Computed values

When cubic H6 Pd1 Rb2 [Fm3̄m, no. 225] (-1.6% uniaxial deformation along [110]) is calculated with GGA-PBEsol, the atomic volume is 17 Å³ per atom.
We ran GGA-PBEsol on tetragonal Ag4 Mg2 Sr1 [I4/mmm, no. 139] and found that its atomic volume is 21 Å³ per atom.
When orthorhombic Nb2 P4 Ta1 W1 [Fmm2, no. 42] is calculated with vdW-DF2, the atomic volume is 17 Å³ per atom.
When BaCN2 [R-3m] (-0.5% biaxial strain in the (0001) plane) is calculated with SCAN+rVV10, the atomic volume is 20 Å³ per atom.
We ran GFN1-xTB (tight binding) on orthorhombic Ga1 O1 [Immm, no. 71] (at 8 gigapascals) (remark: doubtful: it relaxed to a cell whose proportions differ from the given one's by over 8%) and found that its atomic volume is 13 Å³ per atom.
When tetragonal Cd3 Ga1 Sr1 [I4mm, no. 107] is calculated with HSE12, the atomic volume is 26 Å³ per atom.
We ran HISS on tetragonal Al1 Sn2 Y1 [I4/mmm, no. 139] and found that its atomic volume is 23 Å³ per atom.
We ran r²SCAN+rVV10 on tetragonal Mg1 Na2 Pb1 Se4 [I4̄, no. 82] (at 1 gigapascals) (remark: doubtful: it relaxed to a cell whose proportions differ from the given one's by over 8%) and found that its atomic volume is 27 Å³ per atom.